{"formula": "am-InGaZnO4", "case": "O atom (neighbours In at 2.08 Å (which has 5 O), In at 2.11 Å (5 O), In at 2.14 Å (6 O)), pristine, quenched model 4, 1 eV broadening, energies calibrated against the measured ZnO peak", "xc": "r2SCAN with a full core hole", "remark": "not checked against measurements; a learned potential made the glass", "peak cross-section of the O K-edge absorption (1st of 4 peaks) [Mb]": 0.85, "peak cross-section of the O K-edge absorption (2nd of 4 peaks) [Mb]": 0.70, "peak cross-section of the O K-edge absorption (3rd of 4 peaks) [Mb]": 0.83, "peak cross-section of the O K-edge absorption (4th of 4 peaks) [Mb]": 0.36}
{"formula": "amorphous W2C with one added W atom", "case": "relaxation started from the biggest holes in the network, averaged over sites", "xc": "RPBE on r2SCAN geometries", "remark": "not checked against measurements; a learned potential made the glass; the glass settled further at some sites", "solution energy (against bulk W) [eV]": 1.10}
{"formula": "amorphous TiO2 with 4.1 OH per nm²", "case": "reaction O-[C5H13O2Si]* + HfCl4 → O-HfCl3* + [C5H13O2Si]Cl* at a full inhibitor layer of trimethoxy(propyl)silane (bound by Si(nPr)(OMe)3 + H* → SiC5H13O2* + CH4O; 2.0 per nm²), 1.46 nm² cell", "xc": "HSE06-D3(BJ)//r2SCAN+rVV10", "remark": "not checked against measurements; one patch of a glass that a learned potential made; the top may be a constrained point on the way into the layer", "transition-state energy (relative to the separated reactants) [eV]": -0.67}
{"formula": "HfSiO4", "sg": "#141", "case": "Ga_Hf center", "xc": "r2SCAN with HSE06 band edges", "remark": "a charge may not be stable; the host's gap may be too narrow; this method missed its lab check", "transition level above valence band (-2/-3) [eV]": 6.28, "transition level below conduction band (-2/-3) [eV]": 0.96}
{"formula": "NF3 on O-terminated TiN(111), with 1 ML O in the next-layer N sites and 1/3 of the O atoms capped by H", "case": "molecular adsorption, coverage 1.08 nm⁻²", "xc": "r2SCAN+rVV10", "remark": "an idealized termination; at best metastable, as a reacted form is lower in r2SCAN+rVV10", "shortest nonbonded distance from adsorbate N to surface O [Å]": 2.84, "largest change in F-N bond length on adsorption [Å]": 0.008}
{"formula": "bimolecular gas-phase exchange Ni(CH2CHCH2)2 + SiH2Cl2 → Ni(CH2CHCH2)Cl + SiH2ClCH2CHCH2", "xc": "PBE0-D3(BJ)//ωB97X-D3(BJ)", "remark": "not checked against measurements", "reaction enthalpy at 298 K [kJ/mol]": 63.1}
{"formula": "gas-phase reaction Ga(OMe) → Ga + OMe", "xc": "PBE0-D3(BJ)", "remark": "not checked against measurements", "bond dissociation enthalpy at 298 K [kJ/mol]": 376.8, "reaction entropy at 298 K and 1 bar [J/(mol K)]": 105}
{"formula": "an antiparallel bilayer of ZrSe2 on GaSe in AbbA BaC stacking", "case": "sites lettered from the bottom, anions in capitals, strained to a common lattice", "xc": "HSE06 on r2SCAN+rVV10 geometries", "remark": "not checked against measurements", "valence band maximum relative to the vacuum above (at Γ) [eV]": -6.131, "share of the valence band maximum on layer 1 from the bottom [%]": 0.00, "share of the valence band maximum on layer 2 from the bottom [%]": 100, "conduction band minimum relative to the vacuum above (at M) [eV]": -5.026, "share of the conduction band minimum on layer 1 from the bottom [%]": 1, "share of the conduction band minimum on layer 2 from the bottom [%]": 99}
{"formula": "gas-phase reaction SiH(CH3)3 → SiH(CH3)2 + CH3", "xc": "r2SCAN+rVV10//PBE0-D3(BJ)", "remark": "not checked against measurements", "reaction enthalpy at 298 K [kJ/mol]": 354.0}
{"formula": "pristine Ru(0001) slab", "case": "band of the rock of CH3 bonded to C (mixed with the twist of CH2 bonded to C and S; the higher in wavenumber of 2 such; one mode per cell) at the reacting site after the step EtSH → SEt* + H* (EtSH dissociates at a bond to H), simulation cell of 1.0 nm²", "xc": "r2SCAN+rVV10", "remark": "the product may have lower forms", "share of the named motion in the band [%]": 42}
{"formula": "reaction GaH(NH2)(g) → GaH(g) + NH2(g)", "xc": "B2GP-PLYP-D3(BJ)//ωB97X-D3(BJ)", "remark": "not checked against measurements", "bond dissociation energy at 0 K [eV]": 2.21}
{"formula": "BMe3 adsorbed on hydroxylated monoclinic ZrO2(-111), with 4.5 bridging OH per nm²", "case": "molecular adsorption, coverage 0.75 nm⁻²", "xc": "r2SCAN+rVV10", "remark": "a bond of the surface opens", "shortest bond from adsorbate C to surface Zr [Å]": 2.85, "shortest bond from adsorbate B to surface O [Å]": 1.58, "largest change in B-C bond length on adsorption [Å]": 0.093, "largest change in C-H bond length on adsorption [Å]": 0.016}